Computed values

amorphous 2:3:1 indium-gallium-zinc oxide, In atom (with a share of the trapped electrons; neighbours O at 2.12, 2.19, 2.23 and 2.45 Å; nearest metal In at 2.75 Å; 2.91 Å from the defect) at interstitial H (charge -1; as a hydroxyl; nearest metals Ga at 2.5 Å, In at 2.7 Å, Ga at 2.9 Å, In at 2.9 Å and Ga at 3.1 Å) / LAK ΔSCF on r²SCAN geometries (remark: not checked against measurements; a learned potential made the glass; metals trap two of the electrons, and in HSE06 such forms are almost never as stable as charge +1; without the cell's charged background, about 0.2 eV higher per unit of positive charge) / In 3d XPS binding energy shift vs. the mean over In atoms in the defect-free film -0.66 eV
SiO2 on InGaZnO4 (both amorphous), In atom (bonded to 4 O at 2.02 to 2.19 Å and 1 N at 2.28 Å; bonded to the added N; 0.1 Å into the amorphous InGaZnO4 from the interface) at an O vacancy with added N (charge +1; 0.3 Å into the amorphous InGaZnO4 from the interface) in a stack / PBEsol ΔSCF on HSE06 geometries (remark: atoms' shifts narrowly missed their lab check; one small model of the interface; includes a wider rearrangement of the stack) / XPS binding-energy shift of In 3d from the same atom's defect-free value 0.10 eV / In 3d initial-state shift referenced to the same atom without the defect 0.28 eV / final-state term of ΔEB(In 3d) relative to the same atom in the defect-free model -0.18 eV
indium monophosphide, substitutional silver on the indium site, charge -2, atom: In with 4 P at 2.52 to 2.58 Å, 4.1 Å from the defect / r²SCAN ΔSCF (remark: such values missed their lab check, which had only other elements; one k-point can split like atoms by about 0.3 eV) / In 3d core-level shift relative to the perfect crystal -0.59 eV / In 3d initial-state CLS vs. defect-free bulk -0.58 eV / screening contribution to the In 3d binding-energy shift with respect to the pristine crystal -0.01 eV
amorphous In-Ga-Zn oxide (In:Ga:Zn = 5:1:6), In atom (neighbours O at 2.08, 2.08, 2.09 and 2.41 Å; H at 1.71 Å; nearest metal Zn at 2.84 Å; 1.71 Å from the defect) at an O vacancy with one H 3.3 Å away (charge -1; as H on metal; the missing O was bonded to 2 In and 2 Zn; the metals nearest to the vacant site are In at 1.6 Å, Zn at 1.8 Å, Zn at 2.0 Å, Zn at 2.3 Å and Zn at 3.6 Å) / LAK ΔSCF on r²SCAN geometries (remark: not checked against measurements; a learned potential made the glass; it may ionize in a larger cell; metals trap two of the electrons, and in HSE06 such forms are almost never as stable as charge +1; without the cell's charged background, about 0.2 eV higher per unit of positive charge) / In 3d XPS binding energy shift vs. the mean over In atoms in the defect-free film -0.53 eV